Simulation summary

- rock-salt CCr, (110) biaxial strain, ε = +0.8%: revTPSS density of states N(E) averaged over approximately EF ± 0.2 eV 0.784 states/eV per atom, average vF 2.442 10⁵ m/s, DOS spin polarization near EF 62.17 %, maximum spin magnetic moment on a single atom 1.839 μ_B
- PdPtTiZn (I-4m2): r²SCAN density of states N(E) averaged over approximately EF ± 0.2 eV 0.453 states/eV per atom, average vF 1.870 10⁵ m/s
- Ga2GeRh2 (P-3m1), at the lattice parameters of Co2Ga2Ge: r²SCAN+rVV10 density of states N(E) averaged over approximately EF ± 0.2 eV 0.320 states/eV per atom
- AlCuRu2 (Fm-3m): r²SCAN density of states N(E) averaged over approximately EF ± 0.2 eV 1.171 states/eV per atom, average vF 3.696 10⁵ m/s
- IrRuSnTi (I-4m2): OFR2 density of states N(E) averaged over approximately EF ± 0.2 eV 0.308 states/eV per atom, average vF 5.992 10⁵ m/s
- Ga2LaMgNi2 (P-3m1): r²SCAN+rVV10 density of states N(E) averaged over approximately EF ± 0.2 eV 0.565 states/eV per atom
- BHfSTi (P6_3mc): mBEEF density of states N(E) averaged over approximately EF ± 0.2 eV 0.428 states/eV per atom
- CdLi3Rh2 (Cmmm): r²SCAN density of states N(E) averaged over approximately EF ± 0.2 eV 0.420 states/eV per atom
- Ge3SeS5 (P3m1), on the lattice of Pt3SeS5: PBEsol density of states N(E) averaged over approximately EF ± 0.2 eV 0.140 states/eV per atom
- zinc-blende CuO, -2.4% uniaxial strain parallel to [110]: r²SCAN density of states N(E) averaged over approximately EF ± 0.2 eV 1.148 states/eV per atom, average vF 2.840 10⁵ m/s, strain energy per atom 0.949 meV/atom, axial stress under uniaxial loading (tensile positive) -1.219 GPa
- Ge3PbSi2 (Imm2), at the lattice parameters of SnSi2Ge3: v2-sregTM density of states N(E) averaged over approximately EF ± 0.2 eV 0.042 states/eV per atom
- AlO3Sr (Pm-3m), [110], [001] shear strain component = +3%: revTPSS density of states N(E) averaged over approximately EF ± 0.2 eV 0.711 states/eV per atom, strain energy per atom 2.329 meV/atom, τ 2.305 GPa
- FeTi3 (Immm): vdW-DF2 density of states N(E) averaged over approximately EF ± 0.2 eV 1.177 states/eV per atom, average vF 2.260 10⁵ m/s
- delafossite CoO2Pd, (0001) biaxial strain, ε = +1.2%: HSE06 density of states N(E) averaged over approximately EF ± 0.2 eV 0.078 states/eV per atom, strain energy per atom 3.879 meV/atom, half-trace of the in-plane stress tensor (compression negative) 4.992 GPa
- As2OZr2 (C2/m): AM05 density of states N(E) averaged over approximately EF ± 0.2 eV 0.195 states/eV per atom
- B2 AlRh (Pm-3m), (110) biaxial strain, ε = -2%: r²SCAN-L density of states N(E) averaged over approximately EF ± 0.2 eV 0.304 states/eV per atom, average vF 5.249 10⁵ m/s, strain energy per atom 13.78 meV/atom, half-trace of the in-plane stress tensor (compression negative) -8.520 GPa